Calculated properties

Mo [Im3̄m], ordered alloy with Ta substituting for 1 of 16 Mo atoms, Mo₁₅Ta cell in Pm-3m, no net charge, uniaxial-stress tension in [100], other stress components zero
functional: r2SCAN meta-GGA
ε_trans (⊥ load, ⊥ [010]) at ε_axial = +13.4%: -3.5 %
ε_trans (⊥ load, ⊥ [010]) at ε_axial = +15%: -4.1 %
ε_trans (⊥ load, ⊥ [010]) at ε_axial = +17.5%: -5.0 %

Ni₂Al₃ [P3̄m1], Ni2Al3-type (D5₁₃), [21̄1̄0] uniaxial-stress tension
functional: r2SCAN meta-GGA
ε_trans (⊥ load, ⊥ [011̄0]) at ε_axial = +15%: -1.7 %

SiC [F4̄3m], relaxed [100] tensile loading at a fixed hydrostatic pressure of 4 GPa, with the pressurized crystal as the stress and strain reference
functional: r2SCAN meta-GGA
ε_trans (⊥ load, ⊥ [010]) at ε_axial = +30%: -2.1 %
ε_trans (⊥ load, ⊥ [010]) at ε_axial = +32.5%: -1.9 %
ε_trans (⊥ load, ⊥ [010]) at ε_axial = +35%: -2.0 %
ε_trans (⊥ load, ⊥ [010]) at ε_axial = +37.5%: -2.1 %
ε_trans (⊥ load, ⊥ [010]) at ε_axial = +40%: -2.6 %

BAs [F4̄3m], compressed along the [111] axis, cell otherwise free to relax
functional: r2SCAN meta-GGA
ε_trans (⊥ load, ⊥ [11̄0]) at ε_axial = −12%: 1.8 %
ε_trans (⊥ load, ⊥ [11̄0]) at ε_axial = −14%: 2.3 %
ε_trans (⊥ load, ⊥ [11̄0]) at ε_axial = −16%: 2.8 %
ε_trans (⊥ load, ⊥ [11̄0]) at ε_axial = −18%: 3.4 %
ε_trans (⊥ load, ⊥ [11̄0]) at ε_axial = −20%: 4.1 %
ε_trans (⊥ load, ⊥ [11̄0]) at ε_axial = −22%: 4.9 %

TaSi2 [P6222], C40 structure, in tension along [0001], other stresses relaxed
functional: r2SCAN meta-GGA
[21̄1̄0] lateral strain at a longitudinal tensile strain of 15%: -2.4 %

Ru [P6₃/mmc], ordered alloy with Co substituting for 1 of 16 Ru atoms, Ru₁₅Co (P6̄m2), uncharged cell, stretched in the [0001] direction with all other strains free to relax
functional: r2SCAN meta-GGA
[21̄1̄0] lateral strain at a longitudinal tensile strain of 10%: -1.7 %
[21̄1̄0] lateral strain at a longitudinal tensile strain of 12.5%: -2.1 %

HfSi₂ [Cmcm], C49 (axes c < a < b), relaxed uniaxial tension in the [100] direction
functional: r2SCAN meta-GGA
remark: past the first instability in r2SCAN
ε_trans (⊥ load, ⊥ [010]) at ε_axial = +12.5%: -3.1 %
ε_trans (⊥ load, ⊥ [010]) at ε_axial = +15%: -3.6 %
ε_trans (⊥ load, ⊥ [010]) at ε_axial = +17.5%: -4.2 %
ε_trans (⊥ load, ⊥ [010]) at ε_axial = +20%: -4.7 %
ε_trans (⊥ load, ⊥ [010]) at ε_axial = +22.5%: -4.9 %
ε_trans (⊥ load, ⊥ [010]) at ε_axial = +23.8%: -5.0 %

Cu [Fm3̄m], ordered alloy with Si substituting for 1 of 16 Cu atoms, neutral Cu₁₅Si cell of space group Im-3m, uniaxial tension along [110], other stress components relaxed
functional: r2SCAN meta-GGA
ε_trans (⊥ load, ⊥ [001]) at ε_axial = +10%: 3.1 %